First-principles data

1. a-Ga2O3, Ga atom (bonded to 5 O; to 4 O without the defect; 3.61 Å from the defect) at interstitial H (charge -1; as a hydroxyl; nearest metals Ga at 2.4 Å, Ga at 2.4 Å, Ga at 2.8 Å, Ga at 3.0 Å and Ga at 3.3 Å): LAK on r2SCAN geometries (remark: such values missed their lab check; a learned potential made the glass; metals trap two of the electrons, and in HSE06 such forms are almost never as stable as charge +1; includes a lasting rearrangement of the glass) ⁷¹Ga QCC (C_Q) 12.6 MHz
2. MoBr4 adsorbed on the Mo(110) surface precovered with 14.3 × 10^14 Zn atoms/cm², 1.12 nm² of surface per periodic cell: RPBE//rev-vdW-DF2 (remark: the same calculation in rev-vdW-DF2 missed its lab check on clean surfaces) surface binding energy of the adsorbate, Eb (negative if bound) -0.77 eV
3. a free-standing (110) film of 6 cation layers cut from tetragonal (P42/nmc) Hf0.5Zr0.5O2, indexed on a 3.6 × 3.6 × 5.2 Å cell, Hf and Zr in alternate planes, with 1 × (3 O replaced by 2 N) on each face per 26 Å² cell: PBEsol on r2SCAN+rVV10 geometries (remark: not checked against measurements) polymorph energy of the bulk from which the slab was cut, measured from the monoclinic (P21/c) bulk 106.6 meV per cation
4. Mo5/Ta(110), best structure from the search, no reaction with the substrate: r2SCAN+rVV10 (remark: this method missed its lab check) binding energy per atom relative to isolated adatoms (positive = bound) 0.50 eV, E_detach (one atom to an isolated adatom) 0.53 eV, formation energy per atom with respect to bulk metal 0.64 eV, energy released per atom on forming the adsorbed cluster from free gas-phase atoms (positive if exothermic) 5.35 eV, ΔE of fission into supported clusters of size 3 and 2 0.92 eV
5. amorphous InGaZnO4 of low density (5.53 g/cm³), O atom (of a hydroxyl; neighbours In at 2.13 Å (which has 5 O), In at 2.16 Å (6 O); H at 0.982 Å; 0.98 Å from the defect) at interstitial H (charge -1; as a hydroxyl; nearest metals Zn at 2.3 Å, In at 2.5 Å, In at 2.6 Å, In at 3.0 Å and Ga at 3.5 Å): DFT (r2SCAN) (remark: such values missed their lab check; a learned potential made the glass; metals trap two of the electrons, and in HSE06 such forms are almost never as stable as charge +1; includes a lasting rearrangement of the glass) ¹⁷O quadrupole coupling constant (C_Q) -5.49 MHz, quadrupolar asymmetry 0.80
6. HCl-assisted oxidation by H2O2 in water of the Si-Ge bond in a Si(GeH3)(OH)2-GeH3 cluster representing SiGe, 3 extra explicit H2O, preassociated etchant at 1 mol/L, multistep oxidation: ωB97M-V/SMD//B3LYP-D4 (remark: this method missed its lab check) Gibbs free energy of the reactant complex relative to the separated reactants at 25 °C 11.2 kJ/mol, ΔG at 25 °C from the separated reactants to the first transition state (Si–O bond formation with hydrogen transfer) 55.8 kJ/mol, free energy of the adduct intermediate relative to the isolated reactants at 25 °C 48.6 kJ/mol, Gibbs free energy of TS2 (Ge–O bond formation, Si–Ge and O–O bond cleavage, H transfer) relative to the separated reactants at 25 °C 95.3 kJ/mol, free energy of the product complex with respect to the isolated reactants at 25 °C -469.5 kJ/mol
7. amorphous Ga-Zn oxide (Ga:Zn = 1:5), Zn atom (bonded to 3 O and 1 H; to 4 O without the defect; 1.74 Å from the defect) at an O vacancy holding one H (charge +1; as H on metal; the missing O was bonded to 1 Ga and 3 Zn; nearest metals Zn at 1.5 Å, Zn at 2.1 Å, Zn at 2.1 Å, Ga at 2.4 Å and Zn at 3.4 Å): DFT (r2SCAN) (remark: not checked against measurements; a learned potential made the glass; without the cell's charged background, about 0.2 eV higher per unit of positive charge; with the core hole its sign may differ) Zn 1s binding energy shift without final-state effects, relative to the Zn average in the defect-free film 0.36 eV, change in the atom's initial-state Zn 1s binding energy on introducing the defect 0.96 eV
8. interface between SiO2 and Si(001), Si dangling bond (backed by three Si, a model of the Pb1 centre) near the interface, Si side of interface 2, d = 0.7 Å: hybrid DFT (HSE06) (remark: one site in one model) M_tot (spin) for charge state 0 1 Bohr magnetons, closest-neighbor bond length of the Si atom, to another Si, charge state 0 2.331 Å, IAO atomic charge of Si for the defect in charge state 0 -0.12 e, largest atomic Hirshfeld spin population, on Si, charge state 0 0.60 Bohr magnetons
9. reaction Sc(Me-amd)Cp2(g) + 2 [AlI3]2(g) + 5 H2(g) → Al3Sc(s) + AlCp(g) + CpH(g) + CH3NCCH2(g) + HCN(g) + 12 HI(g), Me-amd: N,N'-dimethylacetamidinate: optB88-vdW//rev-vdW-DF2 (remark: this method missed its lab check, putting depositions too far uphill) ZPE-uncorrected reaction energy (electronic energies only) 20.46 eV, reaction free energy at 200 °C with each gas at 1 bar 13.82 eV, reaction free energy at 300 °C with each gas at 1 bar 12.62 eV, reaction free energy at 400 °C with each gas at 1 bar 11.44 eV
10. H2S on unpassivated, bare Cu(110), molecularly adsorbed at 0.93 per nm²: vdW-DF2 (remark: the same calculation in r2SCAN+rVV10 missed its lab check) adsorption energy, negative when adsorption is favourable -0.41 eV
11. a-In-Sn-O with an In:Sn atomic ratio of 9:1: DD-PBE0 (remark: a learned potential made the glass; not checked against measurements) ion-clamped dielectric constant 4.14
12. bare, unpassivated (110) RuAl, C atom (bonded to H, 2 C and Ru; one of 3 alike) of intact adsorbed (2,4-dimethylpentadienyl)(ethylcyclopentadienyl)ruthenium, surface coverage 1.00 nm⁻²: r2SCAN on r2SCAN+rVV10 geometries (remark: partly dissociated, with a bond stretched by over 18%) ground-state partial charge on C from Bader analysis -0.12 e, Bader charge on core-ionised C, counting the hole's positive charge -1.19 e, ΔN_Bader of the adsorbate (core-hole state minus ground state, overestimates charge transfer) 0.92, initial-state C 1s CLS range over like atoms (max − min) 0.20 eV
13. β-Si3N4(0001) with 6.0 NH2 and 6.0 NH per nm², reaction N-H* + SiMe3Cl → N-SiMe2Cl* + CH4 (first ligand exchange), 1.50 nm² cell: rev-vdW-DF2//r2SCAN+rVV10 (remark: r2SCAN+rVV10 missed its lab check on barriers; a higher saddle may lie on the way) transition-state energy relative to the adsorbed state 2.23 eV, ΔETS with reactants at infinite separation as reference 1.83 eV, reverse barrier height with respect to the products in their adsorbed state 2.97 eV, overall activation energy, largest rise from any state to a later one, with desorption included 2.23 eV
14. amorphous SiO2 with a methylated surface, used as a model of SiOCH, having 2.8 Si-CH3 and 1.4 OH per square nanometer, reaction O-H* + Ru(EtCp)2 → O-Ru(EtCp)* + EtCpH (Ru(EtCp)2 = bis(ethylcyclopentadienyl)ruthenium) at a full inhibitor layer of butyltrihydroxysilane (bound by Si(nBu)(OH)3 → SiC4H11O3* + H*; 2.8 per nm²), less one molecule per cell,, 1.45 nm² supercell, gas pressure 10 Pa: transition-state theory on optB88-vdW//r2SCAN+rVV10 (remark: not checked against measurements; one patch of a glass that a learned potential made; the slab may have a lower form; with estimated vibrations) log k (base 10, k in s⁻¹) for the surface reaction from the adsorbed state at 250 °C -12.0
15. hydroxylated monoclinic ZrO2(-111), with 4.5 bridging OH per nm², C atom (in C6H17N2OZr; bonded to 3 H and N; one of 2 alike) of the adsorbed product of the step O-Zr(NEtMe)3* + H2O → O-Zr(NEtMe)2(OH)* + HNEtMe (earlier: Zr(NEtMe)4 binds at O-H and loses NEtMe as HNEtMe), coverage 0.75 per nm²: PBEsol ΔSCF on r2SCAN+rVV10 geometries (remark: not checked against measurements; the product may have lower forms) C 1s BE shift (ref. C bonded to 3 H and N in TEMAZ gas) -0.58 eV
16. α-ThSi2-type LaSi2 (I41/amd), averaged over orientations, single crystal with fully diffuse surfaces: PBEsol + a Boltzmann size-effect model (remark: not checked against measurements; its bulk resistivity comes from a calculation that missed its lab check) 295 K resistivity of a square nanowire, 5 nm × 5 nm cross-section 44.0 μΩ cm, 295 K resistivity of a square nanowire, 10 nm × 10 nm cross-section 31.7 μΩ cm, 295 K resistivity of a square nanowire, 20 nm × 20 nm cross-section 25.6 μΩ cm, 295 K resistivity of a square nanowire, 50 nm × 50 nm cross-section 22.2 μΩ cm
17. elementary step AlH2F* + * → AlH2* + F* on Al3Ta(110) with Al termination: rev-vdW-DF2 (remark: this method missed its lab check; the top lies below the separated reactants or products) Ea from the adsorbed reactant 0.61 eV, transition-state energy relative to the gas-phase reactant -1.42 eV
18. oxidation of the Si–H bond in the SiGe cluster model Si(GeH3)(OH)2–H by H2O2 in aqueous solution, with 3 more explicit water molecules and 1 mol dm⁻³ etchant, oxidation in more than one step, not the most favourable route found: ωB97M-V/C-PCM//B3LYP-D4 (remark: this method missed its lab check; probably too high, as this functional overestimates saddles with a long O-O bond) maximum Gibbs energy rise from the reactants or any minimum to a later transition state at 25 °C 126.8 kJ/mol
19. reaction N2H4(g) → 2 NH2(g), parent molecule: hydrazine: r2SCAN-D4//ωB97X-D3(BJ) (remark: not checked against measurements) bond dissociation energy D_0 2.44 eV
20. HCl adsorbed on Ni-terminated δ-Ni2Si(100) (axes b < a < c): detailed balance with unit sticking on rev-vdW-DF2 (remark: this method missed its lab check on binding energies; some starts fell apart, so it may be short-lived) log10 k_des (s⁻¹) at 200 °C 9.5, log10 k_des (s⁻¹) at 300 °C 10.2, log10 k_des (s⁻¹) at 400 °C 10.7
21. Si–Si bond cleavage in the silicon cluster model SiH2(SiH3)-SiH3 by HF and H3O⁺ in aqueous solution, reactants plus 3 explicit H2O, preformed etchant complex conc. 1 M, direct non-adduct route: r2SCAN-D4/SMD//B3LYP-D4 (remark: this method missed its lab check; the change with temperature is unreliable) log₁₀(k_TST/s⁻¹) per bond (80 °C, [preassociated etchant] = 1 M) -9.1
22. Si(001)-2×1 with all other surface sites capped by H, band of the scissor of NH2 bonded to Ge (one mode per cell) at the reacting site after the step NH3(g) → NH2* + H* (at the two atoms of one dimer (bare Ge and bare Ge)), cell covering 2.4 square nanometres: rev-vdW-DF2 (remark: the product may have lower forms) harmonic frequency ω 1505 1/cm
23. As dangling bond with mixed Al/Ga/In back bonds (one of each) near the As-terminated In0.5Ga0.5As(001)/Al2O3 interface, 1.1 Å into the In0.5Ga0.5As from interface 1, the upper As-terminated (001) face of In0.5Ga0.5As against Al2O3, total charge 0, reaction: among the atoms of As• + H2O, a step that breaks O-H and forms As-H: RPBE (remark: one path at one site in one model; a more direct path may be much lower; may include a change elsewhere in the stack; not checked against measurements) relative energy of the transition state (zero: separated neutral dangling bond and H2O gas molecule) 0.62 eV
24. amorphous In2O3, reaction In-O + H2O → In-OH + H-O of one molecule with one In-O bond, at one 2.15 Å bond picked as typical, with the attacked In bonded to 5 O, and the leaving O to 4 In at angles of 96°, 102° and 110° to the bond: r2SCAN+rVV10 (remark: this method missed its lab check on reaction energies; a learned potential made the glass; other bonds change too; the search is unsure in glasses with a metal; the molecule falls apart with no barrier; the attacked bond doesn't fully break; counted from a lower form of the glass) ΔrE relative to the infinitely separated molecule and glass, negative if exoergic 0.53 eV